compound  space group  case  functional  surface energy [J/m²]
intermetallic PtAg8(001)  I4/mmm, tetragonal  film thickness 8.0 Å  EAM (force field)  1.1